Calculated properties

acid ionization [Cu(OH)(H₂O)](aq) ⇌ H⁺(aq) + [Cu(OH)₂]⁻(aq)
functional: r²SCAN-D4/SMD//B3LYP-D4 with 12 explicit outer waters
remark: the same calculation in ωB97M-V/SMD missed its lab check; the method's mean absolute error on like measurements is 2.6 log units
ionisation constant pKa at 25 °C: 9.0